Formula, Symmetry, Case, Theory, Remark, Result
Zn₇Pd₂Sc₃, "C2/m, No. 12", "Ni_{Pd} defect, sublattice concentration 1/6", r2SCAN, -, density of states within about 0.4 eV of the Fermi energy 0.698 states/eV per atom
Ag₂CoRu, "P3̄m1, No. 164", -, r2SCAN, -, density of states within about 0.4 eV of the Fermi energy 0.703 states/eV per atom; spin polarization P close to the Fermi level -42.23 %; maximum spin magnetic moment on a single atom 1.989 Bohr magnetons
V₄NbZr, "F4̄3m, No. 216", "Mn_{V} defect, sublattice concentration 1/16", r2SCAN, -, ΔE_sub -0.66 eV
Ti4N3, R-3m, "(11-20) surface, 7.4 Å film", PBEsol, -, calculated VBM–CBM gap 0.00 eV
In₃AgP₂Se₂, "P4̄m2, No. 115", "Te_{P} defect, sublattice concentration 1/8", HSE06, -, calculated largest E_g near the Fermi energy 0.654 eV; calculated E_gap (HOMO-LUMO) 0.000 eV
LiCd2ScTe4, Fmm2, -, PBEsol, doubtful: a label or description may not fit the structure that was computed, a-axis lattice constant 9.146 Å; cell parameter along the b axis 9.149 Å
Sr₂As, "I4/mmm, No. 139", "Asᵢ[0] defect, As-rich limit, 30-atom supercell", r2SCAN, doubtful, E_form -1.15 eV
SnRhSr, "P4/nmm, No. 129", "(100) slab, film 13.4 angstroms in thickness", WC, doubtful: it includes the strain energy of another functional's geometry, surface energy γ 0.81 J/m^2